r2SCAN predicts that CaV3O8 (space group P21/m) has an E$_{f}$ of -2.74 eV per atom.
PBEsol gives Fe2 N1 S3 (space group C2/m) (C2/m order with 0% unlike pairs) an E$_{f}$ of -0.30 eV per atom.
r2SCAN predicts that Co6 Ir1 Ru1 (space group Pmm2) (remark: doubtful: it includes the strain energy of another functional's geometry) has an E$_{f}$ of 0.11 eV per atom.
r2SCAN gives C7H5N (space group Pc) (remark: doubtful: it includes the strain energy of another functional's geometry) an E$_{f}$ of 0.14 eV per atom.
PBEsol gives V2RhNi (space group P4/mmm) an E$_{f}$ of -0.25 eV per atom.
LDA gives In1 Sb1 Se2 (space group R-3m) an E$_{f}$ of -0.30 eV per atom.
rVV10 predicts that C3 Cl3 N3 (space group C2/c) has an E$_{f}$ of -0.07 eV per atom.
r2SCAN predicts that Mg1 Zn1 Zr1 (space group P4/nmm) has an E$_{f}$ of -0.14 eV per atom.
HSE06 predicts that CaSr2RhO5 (space group Immm) (remark: doubtful: it includes the strain energy of another functional's geometry) has an E$_{f}$ of -2.13 eV per atom.
PBEsol predicts that As3 Bi1 Pd4 Sr2 (space group P-4m2) has an E$_{f}$ of -0.72 eV per atom.
HSE06 gives Nb3Cu (space group P4/nmm) an E$_{f}$ of 0.03 eV per atom.
RPA@r2SCAN gives B2 Ga1 P2 Sb1 (space group P3m1) an E$_{f}$ of -0.06 eV per atom.
MACE-MPA-0 (machine-learned potential) predicts that Ti2Mn3Au (space group P63/mmc) has an E$_{f}$ of -0.20 eV per atom.
PBEsol predicts that HgBe2Zn2STe4 (space group P1) has an E$_{f}$ of -0.37 eV per atom.
r2SCAN gives Ge2 In2 Te7 (space group Fd-3m) an E$_{f}$ of 0.14 eV per atom.
r2SCAN predicts that Ag1 Ca2 Ni4 Sb3 (space group P-4m2) has an E$_{f}$ of -0.47 eV per atom.
PET-OMAD-S (machine-learned potential) gives Se10 Sn4 W1 (space group R3m) (remark: doubtful: it includes the strain energy of another functional's geometry) an E$_{f}$ of -0.15 eV per atom.
HSE06 gives Au1 Bi1 O2 (space group P6$_{3}$/mmc) an E$_{f}$ of -0.65 eV per atom.
LAK gives Au6 Pb1 Rb2 Sn1 (space group R3m) (remark: doubtful: it includes the strain energy of another functional's geometry) an E$_{f}$ of -0.35 eV per atom.
PBEsol gives Co1 Si1 W1 (space group F-43m) an E$_{f}$ of -0.14 eV per atom.
HSE06 predicts that Li2GeS3 (space group Imm2) (remark: doubtful: it includes the strain energy of another functional's geometry) has an E$_{f}$ of -0.97 eV per atom.
r2SCAN gives As2 Ni1 Sr1 Ti1 (space group I-4m2) an E$_{f}$ of -1.02 eV per atom.
LDA gives Hg1 Mg2 Se3 (space group C2/m) (remark: doubtful: it includes the strain energy of another functional's geometry) an E$_{f}$ of -0.94 eV per atom.
PBEsol gives As1 Ru1 Te1 (space group P2$_{1}$) an E$_{f}$ of -0.37 eV per atom.
RPA@r2SCAN gives BiCuO2 (space group R-3m) (remark: doubtful: it includes the strain energy of another functional's geometry) an E$_{f}$ of -0.92 eV per atom.
LDA predicts that CaMnPH (space group P63mc) (remark: not the ground state; doubtful) has an E$_{f}$ of -0.63 eV per atom.
PBEsol gives Al3 B1 In1 Sb5 (space group R3m) an E$_{f}$ of 0.13 eV per atom.
MACE-MPA-0 (machine-learned potential) predicts that Ca1 Cu1 H1 P1 (space group P6$_{3}$mc) has an E$_{f}$ of -0.57 eV per atom.
PBEsol predicts that As1 Au2 K1 O4 (space group I222) has an E$_{f}$ of -0.82 eV per atom.
PET-OMat-S (machine-learned potential) gives Ni3Sn2Bi (space group Cmcm) an E$_{f}$ of -0.17 eV per atom.
LDA predicts that Al3 Mn1 Pb2 Y3 (space group P-62m) (remark: doubtful: it includes the strain energy of another functional's geometry) has an E$_{f}$ of -0.41 eV per atom.
rev-vdW-DF2 gives Ag1 Cu2 In5 (space group Cm) (remark: doubtful: it includes the strain energy of another functional's geometry) an E$_{f}$ of 0.06 eV per atom.